1. Sc3IrGa5 in #189: r²SCAN+SOC (remark: doubtful: it includes the strain energy of another functional's geometry) energy of formation -0.82 eV/atom
2. MgZnHg2STe3 in Amm2: HSE06 energy of formation -0.50 eV/atom
3. Pt3Au in #123: vdW-DF3-opt1 (remark: doubtful: it includes the strain energy of another functional's geometry) energy of formation 0.04 eV/atom
4. Y2PdGe2 in #127: BLYP (remark: doubtful: it includes the strain energy of another functional's geometry) energy of formation -0.80 eV/atom